Computed values

According to PET-OMAD-S+D3(BJ) (machine-learned potential), MgHg3Te4 in P-4m2 has a volume per atom of 33 Å³ per atom.
As measured, NbLaO4 (C2/c) has a refractive index of 2.105 (at 589 nm, middle principal value). According to HSE06+BSE, tetragonal NbLaO4 in I4_1/amd, #141 (remark: doubtful) has a lowest direct exciton binding energy of 0.915 eV, an energy of the first bright exciton of 5.067 eV and an index of refraction at 589 nm (excitons included) of 2.041.
According to MACE-MPA-0 (machine-learned potential), tetragonal SnCuPdPt in I-4m2, #119 has a VRH shear modulus G of 38.90 GPa, an aggregate Young's modulus Y (VRH) of 107.1 GPa, an elastic tensor component C11 of 183.0 GPa, an elastic tensor component C12 of 110.3 GPa, an elastic tensor component C13 of 132.9 GPa and an elastic tensor component C33 of 181.6 GPa.
At the LAK level, ScAu4 in I4/m (+2.4% uniaxial strain along [110]) shows a calculated band gap E_g of 0.0 eV.
When unstrained MgSiO3 (enstatite, Pbca) is measured, the band gap is 8.8 eV (300 K, normal-incidence specular reflectance). According to LDA, post-perovskite MgSiO3 (+3.38% shear strain between [010] and [100]) has a calculated smallest valence-to-conduction band gap at the same k-point of 5.318 eV.
According to GGA-PBEsol, rhombohedral NbRb3SeTe3 in R3m, #160 (+2.4% biaxial strain in the (0001) plane, other dimensions held) has a strain-induced change in total energy of 3.444 meV/atom and a mean in-plane stress σ_∥ (positive = tensile) of 0.538 GPa.
According to SevenNet-0 (machine-learned potential), tetragonal Al2RuTiSc2 in I4mm, #107 (remark: doubtful: it relaxed to a cell whose proportions differ from the given one's by over 8%) has a polycrystalline transverse sound velocity of 2.312 km s⁻¹ and a Debye temperature from elastic constants of 298.2 K.
At the r²SCAN level, hexagonal Ga3Pd2Sr in P6/mmm, #191 shows a formation energy from the elements of -0.7 eV/atom.
At the r2SCAN+rVV10 level, trigonal CoSrO6I in P312, #149 shows a formation energy from the elements of -1.5 eV/atom.
According to GGA-PBEsol, rhombohedral TaLaCa2O6 in R-3, #148 (at 20 GPa) has a volume per atom of 13 Å³ per atom.
According to MGGAC, infinite-layer CuSrO2 in P4/mmm, #123 has a DOS within ~0.2 eV of E_F of 0.177 states/eV per atom and a mean magnitude of the group velocity on the Fermi surface of 6.753 10⁵ m/s.
According to PET-MAD-S 1.6+D3(BJ) (machine-learned potential), monoclinic Zn4S2SeTe in Pm, #6 (-1.6% uniaxial strain along [100]) has a strain-induced change in total energy of 1.905 meV/atom and a uniaxial stress σ (positive in tension) of -1.717 GPa.
According to HSE, orthorhombic Pt3AlMo4 in Amm2, #38 has a calculated band gap E_g of 0.0 eV.
At the GGA-PBEsol level, hexagonal AlNi6Hf in P-6m2, #187 shows a bulk modulus B_0 of 200 GPa.
According to HSE, hexagonal Ti3Y in P6_3/mmc, #194 (on the lattice of YZr3) has a calculated band gap E_g of 0.0 eV.
According to HSE06+BSE, monoclinic HfSi3O8 in C2/m, #12 has a lowest direct exciton binding energy of 0.656 eV and an index of refraction at 589 nm (excitons included) of 1.915.